Calculated properties

At the transition-state theory on rev-vdW-DF2//r2SCAN+rVV10 level, the reaction O-H* + O-GaMe2* → (O)2GaMe* + CH4 (later ligand exchange; following O-H* + GaMe3 → O-GaMe2* + CH4; the grafted Ga is bonded to one O and one OH of the surface) on amorphous SiO2 with an areal OH density of 4.1 groups/nm² (1.45 nm² supercell) (remark: r2SCAN+rVV10 missed its lab check on barriers; one patch of a glass that a learned potential made) shows a log10 of the rate constant in s⁻¹ at 100 °C of -2.4, a log10 of the rate constant in s⁻¹ at 200 °C of 0.8, a log10 of the rate constant in s⁻¹ at 300 °C of 2.9 and a log10 of the rate constant in s⁻¹ at 400 °C of 4.4.
At the transition-state theory on HSE06-D3(BJ)//r2SCAN+rVV10 with a ωB97M-V cluster correction level, the reaction Cl* + H* → HCl(g) (recombinative desorption) at neighbouring atoms of two dimers in one row (Si-Cl and Si-H) on otherwise H-covered Si(001)-2×1, calculated in a cell of four dimers (1.18 nm² supercell) (remark: r2SCAN+rVV10 missed its lab check on barriers; a lower path may exist; the saddle may be that of another motion) shows a log10 of the rate constant in s⁻¹ at 400 °C of -9.2, a log10 of the rate constant in s⁻¹ at 600 °C of -3.7, a log10 of the rate constant in s⁻¹ at 800 °C of -0.3 and a log10 of the rate constant in s⁻¹ at 1000 °C of 2.1.
At the transition-state theory on RPBE//r2SCAN+rVV10 level, the reaction H* + H* → H2(g) (recombinative desorption; both atoms leave one Ge atom) with both atoms from the first of two neighbouring top atoms that aren't dimerised (GeH-H and GeH-H) on H-covered Si(001)-2×1, with its top three layers of Ge (2.36 nm² supercell) (remark: r2SCAN+rVV10 missed its lab check on barriers) shows a log10 of the rate constant in s⁻¹ at 400 °C of 2.6, a log10 of the rate constant in s⁻¹ at 600 °C of 5.2, a log10 of the rate constant in s⁻¹ at 800 °C of 6.8 and a log10 of the rate constant in s⁻¹ at 1000 °C of 7.9.
According to transition-state theory on RPBE//r2SCAN+rVV10, the reaction OH* + H* → H2O(g) (recombinative desorption) at two neighbouring top atoms (Ga-OH and Ga-H) on otherwise H-covered GaN(0001) (H on three top atoms in four, 1.05 nm² cell) (remark: r2SCAN+rVV10 missed its lab check on barriers; the products lie above the transition state) has a log10 of the rate constant in s⁻¹ at 700 °C of 5.2, a log10 of the rate constant in s⁻¹ at 900 °C of 6.5 and a log10 of the rate constant in s⁻¹ at 1100 °C of 7.4.